Computed values

## Ba4InTaO8 in Cmmm, #65
r2SCAN meta-GGA results
ε_s: 24.1

## Ba2ZnAs2 in Ibam, #72
r²SCAN and r²SCAN+rVV10 results
ε_s: 19.8

## perovskite KZnF3 in Pm-3m
r2SCAN meta-GGA results
ε_s: 8.3
experiment: static permittivity 8.85

## thorium triselenide in P21/m, #11
r²SCAN and r²SCAN+rVV10 results
ε_s: 10.1